Calculated properties

1. m-hafnium dioxide, N$_\text{O}$ defect, on the O site with 3 Hf neighbours at a mean 2.08 Å, net spin 1 μB at charge +4 and 0 μB at charge +3, in a metastable form at charge +3: DD-r2SCAN (remark: it has rearranged away from the named sites; one charge is never the lowest (negative U); such values missed their lab check) E$_{rel}$ (q = +4, from the q = +3 geometry) 1.86 eV, Huang–Rhys S of the final charge state +4 after a vertical transition at the geometry of charge state +3 55, energy of the effective phonon mode at charge +4, 1D configuration coordinate for the +4/+3 transition 30 meV, E$_{rel}$ (q = +3, from the q = +4 geometry) 1.84 eV, Huang–Rhys S of the final charge state +3 after a vertical transition at the geometry of charge state +4 40, energy of the effective phonon mode at charge +3, 1D configuration coordinate for the +4/+3 transition 43 meV
2. α-quartz silicon dioxide [P3$_2$21], V$_\text{O}$ defect, net spin 0 μB at charge +2 and 1 μB at charge +1: HISS (remark: one charge is never the lowest (negative U); such values missed their lab check) E$_{rel}$ (q = +2, from the q = +1 geometry) 2.41 eV, E$_{rel}$ (q = +1, from the q = +2 geometry) 3.07 eV
3. wurtzite GaN [P63mc], N on Ga's site, net spin 0 μB at charge 0 and 1 μB at charge -1, in a metastable form at charge 0: DD-r2SCAN (remark: such values missed their lab check) E$_{rel}$ (q = 0, from the q = -1 geometry) 0.96 eV, Huang–Rhys S of the final charge state 0 after a vertical transition at the geometry of charge state -1 26, energy of the effective phonon mode at charge 0, 1D configuration coordinate for the 0/-1 transition 33 meV, E$_{rel}$ (q = -1, from the q = 0 geometry) 0.69 eV, Huang–Rhys S of the final charge state -1 after a vertical transition at the geometry of charge state 0 22, energy of the effective phonon mode at charge -1, 1D configuration coordinate for the 0/-1 transition 27 meV
4. beta-Si3N4 [P63/m], Au on Si's site, net spin 2 μB at charge +1 and 1 μB at charge 0: DD-r2SCAN (remark: the spin is unsure; such values missed their lab check) E$_{rel}$ (q = +1, from the q = 0 geometry) 0.58 eV, Huang–Rhys S of the final charge state +1 after a vertical transition at the geometry of charge state 0 8.0, energy of the effective phonon mode at charge +1, 1D configuration coordinate for the +1/0 transition 58 meV, E$_{rel}$ (q = 0, from the q = +1 geometry) 0.66 eV, Huang–Rhys S of the final charge state 0 after a vertical transition at the geometry of charge state +1 8.5, energy of the effective phonon mode at charge 0, 1D configuration coordinate for the +1/0 transition 66 meV